DFT results

We ran DFT-r2SCAN on the (11-20) surface of RhCo3Pt in R3m (3.9 Å film) and found that its average nearest-neighbor distance ⟨dNN⟩ is 2.377 Å, its slab thickness between the outermost nuclei is 2.768 Å and its separation of the closest pair of atoms is 2.169 Å.
We ran r²SCAN+rVV10 on the (110) surface of FeRh5Ga4 in P4/mmm (t_film = 4.2 Å) and found that its work function φ is 4.84 eV.
When the (100) surface of RbK2OsO4 in I-4m2 (t_film = 9.5 Å) is calculated with DFT-PBEsol, the calculated VBM–CBM gap is 0.00 eV.
When BaThSb2 in R-3m is calculated with HISS, the calculated direct gap Eg,dir is 0.873 eV.
When the (010) surface of Ag2In2GeO6 in C2/m (9.5 Å film) is calculated with DFT-r2SCAN, the valence band maximum below the vacuum level is 4.65 eV.
When Cs2BiF6 in Fm-3m is calculated with SevenNet-0 (machine-learned potential), the E_f is -2.47 eV atom⁻¹.
When KRh2P2 in I4/mmm is calculated with vdW-DF3-opt1, the mean density of states in a window of roughly ±0.2 eV centred on EF is 0.318 states/eV per atom.
When the (10-10) surface of Mo2Zn in P-3m1 (t_film = 15.3 Å) is calculated with DFT-HSE06, the work function φ is 3.83 eV.
When the neutral aluminum vacancy (V_Al) (site 6 of 7) in Al7P6As in R3m (calculated in a cell of 56 atoms) is calculated with DFT-r2SCAN (remark: doubtful: the moment doesn't fit the electron count, so bands are partly filled on this k-mesh), the calculated widest band gap in the vicinity of the Fermi level is 1.089 eV and the calculated energy gap between occupied and unoccupied states is 0.000 eV.
We ran DFT-r2SCAN on TlCu3S2 in C2/m and found that its calculated VBM–CBM gap is 0.56 eV.
We ran PBEsol+D3 on K3Ag2AuAs2 in C2/m and found that its hole effective mass (harmonic mean over directions) is 0.330 m₀ and its alloy formation enthalpy from the R-3m parent compounds K3Au3As2 and K3Ag3As2 is -6.038 meV per atom.
We ran DFT-r2SCAN on Br substituting for F (next to 4 Rb) in Rb3PdF5 in P4/mbm (1 in 20) and found that its energy of substitution is 2.12 eV.